Calculated properties

r2SCAN+rVV10 predicts that Si₀.₅Ge₀.₅(100)-(2×1), initially with one H on each dimer atom, in which 4.9 H per nm² have been swapped for Cl (in-plane supercell area: 1.23 nm2) (remark: from a provisional projection; one random arrangement of the alloy) has a ⟨ICOHP⟩ before modification (intact back bonds to Ge and Si, surface Si receiving 1 added Cl) of -5.32 eV and a mean ICOHP of the retained back-bonds between surface Si bound to 1 newly introduced Cl and its Ge and Si neighbours, following modification of -5.27 eV.